{"formula": "PtNi3Zn4", "sg": "R3", "xc": "PET-OMat-S (machine-learned potential)", "formation energy [eV/atom]": -0.21}
{"formula": "Mn₃Li₂SeO₈", "sg": "R3̄m", "xc": "PBE+U", "formation energy [eV/atom]": -1.84}
{"formula": "GeSi₂", "sg": "P3m1", "xc": "DFT-PBEsol", "remark": "doubtful: it includes the strain energy of another functional's geometry", "formation energy [eV/atom]": 0.03}
{"formula": "AlInSc₄N₆", "sg": "Cm", "xc": "PET-OMAD-S (machine-learned potential)", "formation energy [eV/atom]": -1.53}
{"formula": "In4GaSb3As2", "sg": "Imm2", "xc": "PET-MAD-S 1.6 (machine-learned potential)", "formation energy [eV/atom]": -0.28}
{"formula": "VZrSe₄", "sg": "Pc", "xc": "DFT-PBE", "remark": "doubtful: it includes the strain energy of another functional's geometry", "formation energy [eV/atom]": -0.82}
{"formula": "PbMgSSe", "sg": "R3m", "xc": "PET-OMat-S (machine-learned potential)", "formation energy [eV/atom]": -0.89}
{"formula": "MnKOF₃", "sg": "Pbam", "xc": "PBE+U", "formation energy [eV/atom]": -2.45}